Calculated properties

nickel silicide Ni3Si (space group Pm-3m), P_{i} diffusion, kick-out path (P onto the Ni site, Ni ejected), highest saddle for diffusion in 3D, P bonded to 8 Ni and 4 Si, with off-lattice host Ni by r2SCAN → vibrational energy ħω of P in the fixed host (lowest of three modes) 32 meV, vibrational energy ħω of P in the fixed host (middle of three modes) 40 meV, vibrational energy ħω of P in the fixed host (highest of three modes) 50 meV